Calculated properties

Rb3Cd2Cl4F3 [Imm2] / r²SCAN+rVV10 / electron effective mass m* 0.47 mₑ
Zr<sub>4</sub>C<sub>3</sub>N [R-3m] / r²SCAN / average partial charge on zirconium by Bader partitioning 2.02 e / average partial charge on carbon by Bader partitioning -2.07 e / average partial charge on nitrogen by Bader partitioning -1.88 e
MnNiCu<sub>2</sub> [I-4m2] / r²SCAN / mean atoms-in-molecules (AIM) basin volume for Mn 10.7 Å³ / mean atoms-in-molecules (AIM) basin volume for Ni 12.4 Å³ / mean atoms-in-molecules (AIM) basin volume for Cu 12.0 Å³
C<sub>8</sub>H<sub>9</sub>F<sub>8</sub>N<sub>4</sub>NiP [C2/c] / r²SCAN+rVV10 / E<sub>f</sub> -0.92 eV per atom
CsCuScS<sub>3</sub> [Cmcm] / r²SCAN / Cu 3d partial density of states at the Fermi level per eV per Cu atom 0.90 / Sc 3d partial density of states at the Fermi level per eV per Sc atom 0.10 / S 3p partial density of states at the Fermi level per eV per S atom 0.62
CaBi<sub>2</sub> [I4<sub>1</sub>/amd] / r²SCAN+rVV10 / E<sub>f</sub> -0.63 eV per atom
BaPbOsO<sub>6</sub> [P312] / r²SCAN / electron effective mass m* 2.80 mₑ
MgHf<sub>3</sub>Ir<sub>4</sub> [R-3m] / r²SCAN / Hf 5d partial density of states at the Fermi level per eV per Hf atom 0.40 / Ir 5d partial density of states at the Fermi level per eV per Ir atom 0.80
Y12Co6In [Im-3] / r²SCAN / yttrium site moment -0.13 Bohr magnetons / cobalt site moment 1.04 Bohr magnetons
Pd<sub>3</sub>Au<sub>2</sub>Ga<sub>8</sub> [Cmmm] / r²SCAN / nearest-neighbour bond length d(Au–Ga) 2.57 Å / nearest-neighbour bond length d(Pd–Ga) 2.60 Å
Tb<sub>2</sub>NiMnO<sub>6</sub> [P2<sub>1</sub>/c] / r²SCAN+U (remark: 4f levels left out; 4f moments left out) / hydrostatic pressure coefficient of the energy gap 8.1 meV/GPa / calculated slope of E<sub>g</sub> versus the natural logarithm of volume -1.59 eV / d ln M/d ln V 0.23 / bulk modulus B 196 GPa
BaFe<sub>2</sub>F<sub>8</sub> [C2] / HSE06 / calculated direct band gap 5.23 eV